First-principles data

- diamond cubic Si (Fd-3m), In on Si's site next to interstitial Cr, charge +1, spin 2, about Cs symmetry, nucleus: Si with 3 Si at 2.34 to 2.37 Å, 1 In at 2.58 Å and 1 Cr at 2.85 Å, 2.85 Å from the atom with the most spin: DFT-HSE06 (remark: the isotropic part lacks core polarization) weakest principal silicon-29 hyperfine coupling -3.35 MHz, ²⁹Si principal hyperfine coupling constant (intermediate in magnitude) -3.49 MHz, ²⁹Si HF tensor principal value Aii (largest in magnitude) -8.80 MHz
- 3C-silicon carbide, Au-on-Si substitution (Au_{Si}), 3C polytype, charge +2, spin 1/2, about C3v symmetry, nucleus: Si with 4 C at 1.88 to 1.89 Å, 3.43 Å from the atom with the most spin, mean of 3 alike: DFT-HSE06 (remark: the isotropic part lacks core polarization) weakest principal silicon-29 hyperfine coupling 2.07 MHz, ²⁹Si principal hyperfine coupling constant (intermediate in magnitude) 2.71 MHz, ²⁹Si HF tensor principal value Aii (largest in magnitude) 2.86 MHz